DFT results

crystal & symmetry & method & lowest optical-branch frequency at the BZ center (negative for an imaginary mode) [1/cm] \\
\hline
Rh$_3$MnAs$_4$ (rhodium manganese arsenide) & #6 & MACE-MPA-0 (machine-learned potential) & 74.46 \\
Mo$_3$Co$_2$NiSi$_3$ (molybdenum cobalt nickel silicide) & #156 & DFT (PBEsol) & 60.13 \\
intermetallic Au$_2$Pd$_3$NiIn$_2$ & #38 & DFT (PBEsol) & 59.56 \\
Ti2Nb3Cu5 & P4/mmm & DFT (PBEsol) & 57.97 \\
ZrNbNi$_2$Si$_4$ (zirconium niobium nickel silicide) & #99 & PET-OMat-S (machine-learned potential) & 139.6 \\
SrPt$_2$SbGe & #129 & PET-OMAD-S (machine-learned potential) & -45.26 \\
Ni$_3$Au$_2$AgGe$_2$ (nickel gold silver germanide) & #38 & PET-OMat-S (machine-learned potential) & 34.03 \\
WPt$_2$S$_4$Te$_2$ & #12 & PET-OMat-S (machine-learned potential) & 39.35 \\
SrTi$_2$HfO$_6$ (strontium titanium hafnium oxide) & #187 & PET-OMat-S (machine-learned potential) & -403.6 \\
LaAuSe$_2$ (lanthanum gold selenide) & #7 & MACE-MPA-0+D3(BJ) (machine-learned potential) & 16.52 \\
L10 FePd & - & r2SCAN meta-GGA & 167.1 \\
intermetallic TiNi$_2$Al$_5$ & #8 & SevenNet-l3i5 (machine-learned potential) & 18.58 \\